Computed values

When the (11-20) face of Eu (space group P6_3/mmc) (11.4-Å-thick slab) is calculated with PBEsol, the average nearest-neighbor distance is 3.697 angstrom, the z_max − z_min of the slab's atomic positions is 9.773 angstrom and the min. internuclear distance is 3.670 angstrom.
When an atomically thin sheet of CdI2-type HfS2 (layer count 2) is calculated with r2SCAN+D3(BJ), the average nearest-neighbor distance is 2.536 angstrom, the thickness between the outermost atoms is 8.756 angstrom and the mean interlayer d-spacing is 5.889 angstrom.
When the (110) face of Ga2Ba3 (space group C2/c) (18.4-Å-thick slab) is calculated with r2SCAN, the average nearest-neighbor distance is 3.075 angstrom, the z_max − z_min of the slab's atomic positions is 16.83 angstrom and the min. internuclear distance is 2.465 angstrom.
When the (001) face of AgRu5Y6 (space group Immm) (7.2-Å-thick slab) is calculated with r2SCAN, the average nearest-neighbor distance is 2.897 angstrom, the z_max − z_min of the slab's atomic positions is 5.053 angstrom and the min. internuclear distance is 2.809 angstrom.
When the (111) surface of Tl2ReCl6 (space group Fm-3m) (5.6 Å film) is calculated with HSE06 (remark: not the ground state), the average nearest-neighbor distance is 2.554 angstrom, the z_max − z_min of the slab's atomic positions is 2.706 angstrom and the min. internuclear distance is 2.360 angstrom.
When the (110) face of AlAu6Pd2 (space group C2/m) (5.8-Å-thick slab) is calculated with PBEsol, the average nearest-neighbor distance is 2.560 angstrom, the z_max − z_min of the slab's atomic positions is 4.804 angstrom and the min. internuclear distance is 2.434 angstrom.
We ran r2SCAN on the (110) face of cubic AlAs (6.0-Å-thick slab) and found that its average nearest-neighbor distance is 2.435 angstrom, its z_max − z_min of the slab's atomic positions is 4.435 angstrom and its min. internuclear distance is 2.419 angstrom.
When the (11-20) face of ordered HfAs0.5P0.5 (space group P6_3/mmc) (7.4-Å-thick slab) is calculated with PBEsol, the average nearest-neighbor distance is 2.521 angstrom, the z_max − z_min of the slab's atomic positions is 5.931 angstrom and the min. internuclear distance is 2.449 angstrom.
When a thin film exposing the (010) face of MnCa2O4 (~14 Å thick, indexed on the ordered crystal's axes, outermost Ca replaced by Pb) is calculated with PBEsol, the average nearest-neighbor distance is 2.012 angstrom, the thickness between the outermost atoms is 12.89 angstrom and the d_NN between a substituted site and the rest of the film is 2.204 angstrom.
We ran PBEsol on the (001) face of Co2Fe (space group C2/m) (7.9-Å-thick slab) and found that its average nearest-neighbor distance is 2.335 angstrom, its z_max − z_min of the slab's atomic positions is 6.976 angstrom and its min. internuclear distance is 2.283 angstrom.
We ran PBEsol on the (10-11) face of Cu2Pt2Co (space group R-3m) (4.6-Å-thick slab) and found that its average nearest-neighbor distance is 2.469 angstrom, its z_max − z_min of the slab's atomic positions is 3.833 angstrom and its min. internuclear distance is 2.410 angstrom.
When the (101) face of Ga4Rh5Mo (space group P4/mmm) (11.3-Å-thick slab) is calculated with r2SCAN, the average nearest-neighbor distance is 2.524 angstrom, the z_max − z_min of the slab's atomic positions is 11.09 angstrom and the min. internuclear distance is 2.441 angstrom.
We ran r2SCAN on the (10-10) face of Ir3Mo (space group P6_3/mmc) (4.7-Å-thick slab) and found that its average nearest-neighbor distance is 2.643 angstrom, its z_max − z_min of the slab's atomic positions is 2.948 angstrom and its min. internuclear distance is 2.635 angstrom.
When the (11-20) face of NiB4 (space group R-3m) (8.7-Å-thick slab) is calculated with r2SCAN, the average nearest-neighbor distance is 1.728 angstrom, the z_max − z_min of the slab's atomic positions is 7.122 angstrom and the min. internuclear distance is 1.617 angstrom.
We ran r2SCAN on the (110) face of MoZr2Mg (space group P4/mmm) (4.8-Å-thick slab) and found that its average nearest-neighbor distance is 2.740 angstrom, its z_max − z_min of the slab's atomic positions is 2.315 angstrom and its min. internuclear distance is 2.632 angstrom.
When the (100) surface of MgZn4Se5 (space group I-4) (18.0 Å film) is calculated with HSE06, the average nearest-neighbor distance is 2.417 angstrom, the z_max − z_min of the slab's atomic positions is 17.92 angstrom and the min. internuclear distance is 2.257 angstrom.
When an atomically thin sheet of ordered Hf0.75Zr0.25S2 (space group R-3m) (1-layer) is calculated with HSE06+D3, the average nearest-neighbor distance is 2.538 angstrom, the thickness between the outermost atoms is 2.873 angstrom and the lattice parameter along the a axis is 7.265 angstrom.
We ran HSE06 on the (100) face of ordered Sn0.5Ge0.5O2 (space group I4_1md) (9.8-Å-thick slab) and found that its average nearest-neighbor distance is 1.874 angstrom, its z_max − z_min of the slab's atomic positions is 9.106 angstrom and its min. internuclear distance is 1.765 angstrom.
When the (110) face of ZnZr5 (space group P4/mmm) (8.9-Å-thick slab) is calculated with r2SCAN, the average nearest-neighbor distance is 2.959 angstrom, the z_max − z_min of the slab's atomic positions is 6.981 angstrom and the min. internuclear distance is 2.849 angstrom.
When the (11-20) face of In2Au4Sb (space group R-3m) (9.0-Å-thick slab) is calculated with PBEsol, the average nearest-neighbor distance is 2.738 angstrom, the z_max − z_min of the slab's atomic positions is 7.745 angstrom and the min. internuclear distance is 2.705 angstrom.
When the (110) face of BiInAg (space group F-43m) (12.0-Å-thick slab) is calculated with r2SCAN, the average nearest-neighbor distance is 2.914 angstrom, the z_max − z_min of the slab's atomic positions is 9.974 angstrom and the min. internuclear distance is 2.806 angstrom.
We ran r2SCAN on the (100) face of WTi2B2 (space group P4/mbm) (12.0-Å-thick slab) and found that its average nearest-neighbor distance is 2.121 angstrom, its z_max − z_min of the slab's atomic positions is 10.94 angstrom and its min. internuclear distance is 1.736 angstrom.
We ran r2SCAN on the (010) face of Hf2Se3 (space group P2_1/m) (3.7-Å-thick slab) and found that its average nearest-neighbor distance is 2.557 angstrom, its z_max − z_min of the slab's atomic positions is 3.105 angstrom and its min. internuclear distance is 2.524 angstrom.
We ran r2SCAN on the (110) face of PtIrGe4 (space group I4_1/amd) (6.3-Å-thick slab) and found that its average nearest-neighbor distance is 2.499 angstrom, its z_max − z_min of the slab's atomic positions is 4.354 angstrom and its min. internuclear distance is 2.434 angstrom.